DFT results

Q: What does r2SCAN give for Mn2VAl in P4/mmm?
A: The average Bader volume of Mn is 15.5 Å^3, the average Bader volume of V is 11.9 Å^3 and the average Bader volume of Al is 13.1 Å^3.

Q: What does r2SCAN+U give for Li4Cr3V3W2O16 in P1?
A: The average Bader volume of Li is 3.0 Å^3, the average Bader volume of Cr is 7.7 Å^3, the average Bader volume of V is 7.9 Å^3, the average Bader volume of W is 9.9 Å^3 and the average Bader volume of O is 12.9 Å^3.

Task: estimate the r2SCAN result for YNbPd₂Sn₂ in No. 31.
Answer: average Bader volume of Y 15.7 Å^3, average Bader volume of Nb 16.8 Å^3, average Bader volume of Pd 23.1 Å^3 and average Bader volume of Sn 26.0 Å^3

Task: estimate the r2SCAN result for Ba₂Ag₈S₇ in No. 31.
Answer: average Bader volume of Ag 19.6 Å^3, average Bader volume of Ba 25.9 Å^3 and average Bader volume of S 24.6 Å^3